HISS gives a substitutional technetium impurity at the hafnium site in monoclinic hafnium(IV) oxide (net spin 2 μB at charge -1 and 1 μB at charge -2) (remark: the host also self-traps holes; such values missed their lab check) a vertical PL energy, valence band hole captured by the defect at q = -2 of 4.59 eV and a vertical optical ionization energy, hole to the valence band, initial charge state -1 of 6.45 eV.